First-principles data

crystal & space group & functional & result \\
\hline
K3ErI6 & Fm-3m & PBE & density of states within about 0.2 eV of the Fermi level 0.853 states/eV per atom; spin polarisation near the Fermi level -92.81 %; largest spin moment on one atom 2.655 μB \\
BiOBr & Pnma & r²SCAN+D3(BJ) & lowest optical phonon at the zone centre (negative if imaginary) 36.25 cm⁻¹ \\